Calculated properties

With vdW-DF3-opt1, we obtain for CuMo (Pmma) an electronic DOS in a window of about ±0.2 eV centered on the Fermi energy of 0.730 states/eV per atom and a Fermi velocity averaged over the Fermi surface of 3.829 10⁵ m/s.
Calculations on ordered CuGaS0.5Se1.5 (P1) with r²SCAN yield a hole effective mass (harmonic mean over directions) of 0.278 m_e.
With PBEsol, we obtain for silica (SiO2) (P21/c) (-3% biaxial strain in the (001) plane) a total energy per atom referenced to zero strain of 3.160 meV atom⁻¹ and a mean biaxial stress (tension positive) of -1.185 GPa.
Calculations on AlAs2In5P4 (P1) (+0.5% biaxial strain in the (010) plane) with PET-OMAD-S+D3(BJ) (machine-learned potential) yield a cell volume per atom of 25 Å³ per atom.
Calculations on Co8Ga (I4/mmm) with HSE06 yield an electronic DOS in a window of about ±0.2 eV centered on the Fermi energy of 0.359 states/eV per atom, a spin polarization P close to the Fermi level of -48.73 % and a largest atomic spin magnetic moment of 1.830 μB.
With HISS, we obtain for Hf4MnPd3 (P4/mmm) (on the lattice of Ti4MnPd3) a calculated VBM–CBM gap of 0.0 eV.
With r²SCAN, we obtain for Ga4NP3 (P3m1) (at 3 GPa) a cell volume per atom of 17 Å³ per atom.
With HSE06, we obtain for Cl6CuInTi (P312) (-0.75% biaxial strain in the (0001) plane) a length of lattice vector a of 6.402 Å, a length of lattice vector c of 6.983 Å, a mass per unit volume of 2.940 g/cc, a mean distance to the closest neighbouring atom of 2.460 Å, a minimum first-shell distance around Cu of 2.538 Å and a maximum distance from Cu to its first-shell neighbors of 2.538 Å.